{"formula": "Co7Rh2Ru3", "sg": "P3m1", "xc": "PET-OMat-S (machine-learned potential)", "remark": "without LO-TO splitting", "maximum zone-center phonon frequency (no LO-TO splitting) [cm⁻¹]": 276}
{"formula": "ClCsO2", "sg": "Cmcm", "case": "-1.5% equibiaxial strain in (100)", "xc": "DFT-HSE06", "length of lattice vector a [Å]": 6.702, "unit-cell parameter b [Å]": 6.805, "unit cell dimension c [Å]": 8.355, "density [g cm⁻³]": 3.492, "mean distance to the closest neighbouring atom [Å]": 1.952, "shortest Cs–neighbor distance in the first coordination shell [Å]": 3.153}
{"formula": "As3Br2NaO4", "sg": "Amm2", "xc": "rSCAN", "computed band gap [eV]": 1.40}
{"formula": "ordered In0.6Ga0.4P", "sg": "C2", "xc": "DFT (LDA)", "computed smallest valence-to-conduction band gap at the same k-point [eV]": 0.767}
{"formula": "MoNbW5", "sg": "Fmm2", "case": "+0.75% equibiaxial strain in (001)", "xc": "DFT-r2SCAN", "distance from W to its farthest first-shell neighbor [Å]": 3.240, "strain perpendicular to the (001) plane [%]": -0.631}
{"formula": "ordered Al0.75Ga0.25GeSe", "sg": "C2/m", "xc": "rVV10", "atomic volume [Å³/atom]": 25.4}
{"formula": "CoSiV", "sg": "P-62m", "xc": "OFR2", "remark": "doubtful: it includes the strain energy of another functional's geometry", "ΔEf [eV/atom]": -0.54}
{"formula": "PtZrSnSe6", "sg": "P-31m", "xc": "B3PW91", "remark": "doubtful: it includes the strain energy of another functional's geometry", "relative energy vs. P312 ordering [meV atom⁻¹]": -47.21}